Q: What does r²SCAN+D3(BJ) give for Sb4Te3SeBr4 in P3m1?
A: The ΔHf is -0.50 eV per atom.

Q: What does r²SCAN+rVV10 give for LuSeO3F in P21/m?
A: The ΔHf is -2.58 eV per atom.